formula, space group, case, functional, remark, surface energy [J/m2]
monoclinic Pt₄Co₃W₂, C2/m, "(100) face, 12.1 Å thin film", HSEsol, doubtful: it includes the strain energy of another functional's geometry, 3.1